Formula & Space group & Case & Method & Remark & Result \\
\hline
Cr2PdTe6 & P-31m & +1% uniaxial strain along [11-20] & HSE06 & - & computed band gap 0.0 eV \\
W$_{2}$RuPt & P4/mmm & in the W$_{2}$RuNi lattice & PBEsol & - & mean Fermi velocity 6.943 10⁵ m/s; shear modulus (Hill average) 230.3 GPa; Young's modulus (Hill average) 592.1 GPa; elastic constant C11 630.9 GPa; elastic constant C12 407.0 GPa; elastic constant C13 334.6 GPa \\
Al$_{2}$B$_{4}$SbAs$_{5}$ & Cm & - & SevenNet-l3i5 (machine-learned potential) & - & shear modulus (Hill average) 40.23 GPa; Young's modulus (Hill average) 102.8 GPa; Poisson's ratio (Hill average) 0.277; Vickers hardness (empirical estimate) 6.075 GPa; longitudinal speed of sound in a polycrystal 5.235 km/s; transverse speed of sound in a polycrystal 2.908 km/s \\
COS & R3m & - & DD-PBE0 & - & computed smallest direct gap 8.704 eV \\
Mn2Ni4SiGe & P4/mmm & - & PBEsol & - & lowest optical phonon at the zone centre (negative if imaginary) 143.8 cm⁻¹ \\
Ca2PbCl6 & P-31m & -1.5% biaxial strain in the (0001) plane & HSE06+D3 & - & lattice constant a 7.150 Å; lattice constant c 5.980 Å; density 3.136 g/cm³; mean distance to the nearest neighbour 2.759 Å; shortest distance from Ca to its first shell of neighbours 2.744 Å; longest distance from Ca to its first shell of neighbours 2.744 Å \\
CrBi$_{3}$Se$_{6}$S$_{2}$ & C2/m & - & rev-vdW-DF2 & doubtful: it relaxed to a cell whose proportions differ from the given one's by over 8% & density of states within about 0.4 eV of the Fermi level 0.595 states/eV per atom; spin polarisation near the Fermi level 12.96 %; largest spin moment on one atom 2.132 μB \\
Y$_{3}$AsOS$_{2}$ & C2/m & - & r2SCAN & - & mean distance from the Y site to its first shell of neighbours 2.682 Å \\
WAlO4 & Cmmm & +1.5% uniaxial strain along [010], other dimensions held & PET-OMAD-S (machine-learned potential) & - & energy relative to the unstrained cell 3.070 meV/atom; uniaxial stress, positive in tension 6.138 GPa \\
Pb$_{2}$Cd$_{4}$Se$_{3}$Te$_{3}$ & Cm & P = 3 GPa & PBEsol & - & computed band gap 0.8 eV \\
Hf$_{2}$Co$_{3}$NiSi$_{4}$ & P$\bar{4}$m2 & - & PBEsol & - & lattice constant a 3.693 Å; lattice constant c 9.560 Å; density 8.978 g/cm³; mean distance to the nearest neighbour 2.348 Å \\
LaB2C & R-3m & - & r2SCAN & - & volume 13 Å³/atom \\
HgVF$_{6}$ & R$\bar{3}$ & - & PBEsol & - & volume 14 Å³/atom \\
alpha-V2O5 & Pmmn & +2.25% shear strain between [010] and [001] & r2SCAN & - & mean distance to the nearest neighbour 1.697 Å; shortest distance from V to its first shell of neighbours 1.590 Å; longest distance from V to its first shell of neighbours 2.036 Å \\
RhNiAgIn$_{3}$ & Amm2 & - & WC & - & density of states within about 0.2 eV of the Fermi level 0.448 states/eV per atom \\
Sr$_{2}$MgTe$_{3}$ & P$\bar{3}$m1 & P$\bar{3}$m1-ordered, unlike-pair fraction 17% & AM05 & doubtful: it includes the strain energy of another functional's geometry & energy relative to the P-3m1 order with 33% unlike pairs 4.042 meV/atom \\